Task: estimate the r2SCAN meta-GGA result for interstitial B at the Si core of the Lomer edge dislocation in SiC (space group F-43m) (Burgers vector 1/2⟨110⟩, line along ⟨110⟩, glide plane (001), core structure: 5/7 ring, one defect per 12.3 Å of line) (remark: this method missed its lab check in Si; the crystal between the cell's cores is strongly sheared).
Answer: Eb to the dislocation (Eb > 0 attractive), EF − E_VBM = 0.34 eV 3.11 eV and Eb to the dislocation (Eb > 0 attractive), EF − E_VBM = 1.66 eV 4.78 eV